First-principles data

PBEsol+SOC predicts that rhombohedral LaLuFe₂O₆ (space group R32, No. 155) (remark: doubtful: it includes the strain energy of another functional's geometry) has an alloy formation enthalpy from the R3̄c parent compounds LaFeO₃ and LuFeO₃ of 13.47 meV/atom.